First-principles data

Formula; Symmetry; Case; Method; Remark; Result
orthorhombic BrCoSe; No. 59; neutral v_Se defect, periodic cell with 24 atoms; HSE06 hybrid DFT; -; "net spin magnetisation per cell 6 Bohr magnetons; maximum site-projected spin moment 2.394 Bohr magnetons"
ZnSnSb2; I-42d; Ta substituting for Zn, 1 in 8; HSE06 hybrid DFT; doubtful; net spin magnetisation per cell 1 Bohr magnetons
NiWO4; P2/c; As substituting for O (next to 2 Ni and 1 W), 1 in 16; DFT (PBEsol); "not the ground state; doubtful: the moment doesn't fit the electron count, so bands are partly filled on this k-mesh"; "net spin magnetisation per cell 5.138 Bohr magnetons; maximum site-projected spin moment 1.445 Bohr magnetons"
γ-magnesium orthogermanate; -; B_Ge defect, 1/8 substitution; r2SCAN meta-GGA; -; "net spin magnetisation per cell 1 Bohr magnetons; maximum site-projected spin moment 0.177 Bohr magnetons"
trigonal MgS4Zn3; No. 156; neutral v_Zn defect (site 5 of 6), periodic cell with 48 atoms; r2SCAN meta-GGA; doubtful: the moment doesn't fit the electron count, so bands are partly filled on this k-mesh; "net spin magnetisation per cell 1.75 Bohr magnetons; maximum site-projected spin moment 0.242 Bohr magnetons"
cubic F6SnSr; No. 225; In_Sn defect, 1/4 substitution; vdW-DF2; -; "net spin magnetisation per cell 1.001 Bohr magnetons; maximum site-projected spin moment 0.124 Bohr magnetons"
orthorhombic barium silicide; -; Ti_Ba defect (9-fold site), 1/8 substitution; r2SCAN meta-GGA; -; "net spin magnetisation per cell 2 Bohr magnetons; maximum site-projected spin moment 1.545 Bohr magnetons"
orthorhombic ruthenium tetracarbonyl; No. 72; B_C defect (site 1 of 2), 1/16 substitution; PBE0; doubtful; "net spin magnetisation per cell 0.000 Bohr magnetons; maximum site-projected spin moment 0.000 Bohr magnetons"
triclinic B2Rb2Se7; No. 2; C_B defect, 1/8 substitution; r2SCAN meta-GGA; doubtful: two programs disagree under PBEsol; net spin magnetisation per cell 1 Bohr magnetons
Heusler Cu2HoIn; -; Mn_Cu defect, 1/16 substitution; DFT (PBEsol); -; "net spin magnetisation per cell 33.63 Bohr magnetons; maximum site-projected spin moment 3.691 Bohr magnetons"
Al2NP; R3m; neutral Al vacancy (4-fold site), 52-atom cell; rev-vdW-DF2; doubtful; "net spin magnetisation per cell 0.229 Bohr magnetons; maximum site-projected spin moment 0.032 Bohr magnetons"
WAlO4; C2/m; Mo substituting for Al, 1 in 8; r2SCAN meta-GGA; -; "net spin magnetisation per cell 3 Bohr magnetons; maximum site-projected spin moment 1.676 Bohr magnetons"
hexagonal AlBBaF2O3; No. 190; Cd_Al defect, 1/6 substitution; DFT (PBEsol); -; "net spin magnetisation per cell 1 Bohr magnetons; maximum site-projected spin moment 0.135 Bohr magnetons"
trigonal S5Se2TeZn8; No. 156; neutral Te_Zn defect (site 5 of 8), periodic cell with 48 atoms; r2SCAN meta-GGA; -; "net spin magnetisation per cell 0.003 Bohr magnetons; maximum site-projected spin moment 0.000 Bohr magnetons"
fct CoPt; -; Sb_Co defect, 1/16 substitution; WC; doubtful; net spin magnetisation per cell 33.4 Bohr magnetons
monoclinic Na5NpO6; No. 12; Mg_Na defect (site 3 of 3), 1/15 substitution; r2SCAN meta-GGA; doubtful: the cell isn't fully relaxed; "net spin magnetisation per cell 1 Bohr magnetons; maximum site-projected spin moment 0.481 Bohr magnetons"
tetragonal Cd4S5Zn; No. 82; As_S defect (next to 4 Cd), 1/15 substitution; r2SCAN meta-GGA; -; "net spin magnetisation per cell 0.999 Bohr magnetons; maximum site-projected spin moment 0.283 Bohr magnetons"
TlMnAlF6; P312; S substituting for F, 1 in 18; r²SCAN+rVV10; -; "net spin magnetisation per cell 14 Bohr magnetons; maximum site-projected spin moment 4.420 Bohr magnetons"
tetragonal CuNiPd; No. 107; neutral Cu_Ni defect, periodic cell with 27 atoms; HSE12s; doubtful; net spin magnetisation per cell 8.014 Bohr magnetons
rhombohedral BaTiO3; R3m; Na substituting for Ti, 1 in 7; DFT (PBEsol); -; "net spin magnetisation per cell 2.999 Bohr magnetons; maximum site-projected spin moment 0.153 Bohr magnetons"
tetragonal Al2AsIn2Sb3; No. 115; neutral Sb_In defect, periodic cell with 32 atoms; HSE06 hybrid DFT; doubtful; "net spin magnetisation per cell 0.250 Bohr magnetons; maximum site-projected spin moment 0.038 Bohr magnetons"
orthorhombic copper(II) metasilicate; No. 51; Ge_Cu defect, 1/6 substitution; r²SCAN+D3(BJ); not the ground state; "net spin magnetisation per cell 5 Bohr magnetons; maximum site-projected spin moment 0.732 Bohr magnetons"
hexagonal barium nickel trioxide; No. 186; Ta_Ni defect, 1/6 substitution; r2SCAN meta-GGA; -; "net spin magnetisation per cell 1 Bohr magnetons; maximum site-projected spin moment 0.833 Bohr magnetons"
triclinic Cs3CuF6; No. 2; neutral v_F defect (site 3 of 3), periodic cell with 30 atoms; DFT (PBEsol); -; "net spin magnetisation per cell 5 Bohr magnetons; maximum site-projected spin moment 1.090 Bohr magnetons"
orthorhombic Mg4O7Zn3; No. 44; N_O defect (site 4 of 7), doped with 14.3% nitrogen; DFT-LDA; doubtful; "net spin magnetisation per cell 0.310 Bohr magnetons; maximum site-projected spin moment 0.216 Bohr magnetons"
wurtzite magnesium telluride; No. 186; Na_Mg defect, 1/18 substitution; HLE17; -; "net spin magnetisation per cell 1 Bohr magnetons; maximum site-projected spin moment 0.129 Bohr magnetons"
monoclinic Cd5S3Te2; No. 8; P_S defect (site 2 of 3), 1/9 substitution; WC; doubtful; "net spin magnetisation per cell 0.168 Bohr magnetons; maximum site-projected spin moment 0.022 Bohr magnetons"
monoclinic AlGaIn2P4; No. 7; neutral In_P defect (next to 1 Al, 2 Ga and 1 In), periodic cell with 32 atoms; PBEsol+D3; doubtful: the moment doesn't fit the electron count, so bands are partly filled on this k-mesh; "net spin magnetisation per cell 0.703 Bohr magnetons; maximum site-projected spin moment 0.061 Bohr magnetons"
Cu2InAlO4; Pmma; neutral Cu-on-In antisite, 32-atom cell; r2SCAN meta-GGA; -; "net spin magnetisation per cell 2 Bohr magnetons; maximum site-projected spin moment 0.771 Bohr magnetons"
rhombohedral B2CoGaO6; No. 148; Cd_Ga defect, 1/4 substitution; DFT (PBEsol); -; "net spin magnetisation per cell 1 Bohr magnetons; maximum site-projected spin moment 0.194 Bohr magnetons"
rhombohedral Cd8SeTe7; No. 160; Cl_Te defect (site 5 of 7), doped with 14.3% chlorine; r²SCAN+D4; doubtful; "net spin magnetisation per cell 0.111 Bohr magnetons; maximum site-projected spin moment 0.035 Bohr magnetons"
hexagonal Ga4SSe3; No. 187; Cd_Ga defect (site 2 of 4), doped with 3.12% cadmium; MVS; doubtful; "net spin magnetisation per cell 0.125 Bohr magnetons; maximum site-projected spin moment 0.018 Bohr magnetons"